Rb2K3US6 (C2/m, monoclinic) by r²SCAN+rVV10 → plasma frequency ωp 0.64 eV, Fermi velocity vF (rms) 0.85 ×10⁵ m/s, ρ0λ product 109 ×10⁻¹⁶ Ω m², min. plasma freq. 0.40 eV, highest plasma frequency ωp in any direction 0.90 eV, resistivity–mean free path product along the best axis 60.0 ×10⁻¹⁶ Ω m²
Sc3Ru2Cd (P4/mmm, tetragonal) by DFT-r2SCAN → plasma frequency ωp 5.17 eV, Fermi velocity vF (rms) 5.59 ×10⁵ m/s, ρ0λ product 10.9 ×10⁻¹⁶ Ω m², min. plasma freq. 5.07 eV, highest plasma frequency ωp in any direction 5.36 eV, resistivity–mean free path product along the best axis 10.8 ×10⁻¹⁶ Ω m²
Ni2Pt3Cu4 (C2/m, monoclinic) by DFT-r2SCAN → plasma frequency ωp 5.23 eV, Fermi velocity vF (rms) 4.74 ×10⁵ m/s, ρ0λ product 9.65 ×10⁻¹⁶ Ω m², min. plasma freq. 4.55 eV, highest plasma frequency ωp in any direction 6.29 eV, resistivity–mean free path product along the best axis 6.10 ×10⁻¹⁶ Ω m²
SrAgGa (P6_3/mmc, hexagonal) by DFT-r2SCAN → plasma frequency ωp 5.38 eV, Fermi velocity vF (rms) 6.44 ×10⁵ m/s, ρ0λ product 11.7 ×10⁻¹⁶ Ω m², min. plasma freq. 5.01 eV, highest plasma frequency ωp in any direction 5.55 eV, resistivity–mean free path product along the best axis 11.3 ×10⁻¹⁶ Ω m²
La2MgIn2 (P4/mbm, tetragonal) by DFT-r2SCAN → plasma frequency ωp 2.75 eV, Fermi velocity vF (rms) 3.52 ×10⁵ m/s, ρ0λ product 24.7 ×10⁻¹⁶ Ω m², min. plasma freq. 2.16 eV, highest plasma frequency ωp in any direction 3.00 eV, resistivity–mean free path product along the best axis 21.1 ×10⁻¹⁶ Ω m²
Ti5CoAs2 (I4/mcm, tetragonal) by DFT-r2SCAN → plasma frequency ωp 2.22 eV, Fermi velocity vF (rms) 1.79 ×10⁵ m/s, ρ0λ product 19.1 ×10⁻¹⁶ Ω m², min. plasma freq. 1.92 eV, highest plasma frequency ωp in any direction 2.74 eV, resistivity–mean free path product along the best axis 12.7 ×10⁻¹⁶ Ω m²
Co2Ga5 (P6_3/mmc, hexagonal) by DFT-r2SCAN → plasma frequency ωp 2.20 eV, Fermi velocity vF (rms) 4.63 ×10⁵ m/s, ρ0λ product 49.4 ×10⁻¹⁶ Ω m², min. plasma freq. 1.75 eV, highest plasma frequency ωp in any direction 2.39 eV, resistivity–mean free path product along the best axis 43.9 ×10⁻¹⁶ Ω m²
Ba2PdP (P2_1/m, monoclinic) by r²SCAN+rVV10 → plasma frequency ωp 2.08 eV, Fermi velocity vF (rms) 2.66 ×10⁵ m/s, ρ0λ product 32.6 ×10⁻¹⁶ Ω m², min. plasma freq. 1.16 eV, highest plasma frequency ωp in any direction 2.96 eV, resistivity–mean free path product along the best axis 17.6 ×10⁻¹⁶ Ω m²